DFT results

## ZnSe [F-43m], in tension along [111], other stresses relaxed
DFT (r2SCAN) results
true stress σ at a tensile strain of 1%: 1.02 GPa
true stress σ at a tensile strain of 2.5%: 2.54 GPa
true stress σ at a tensile strain of 5%: 4.98 GPa
true stress σ at a tensile strain of 7.5%: 7.17 GPa
true stress σ at a tensile strain of 10%: 9.01 GPa
true stress σ at a tensile strain of 12.5%: 10.1 GPa

## CoFe [Pm-3m, no. 221], tensile axis ∥ [100], all other σij = 0
RPBE results
true stress σ at a tensile strain of 13.2%: 12.0 GPa
true stress σ at a tensile strain of 15%: 11.6 GPa